Simulation summary

Q: What does PBEsol give for Nb2BAs in P63/mmc?
A: The ω_log is 28.9 meV and the λ × mean-squared phonon energy is 502 meV².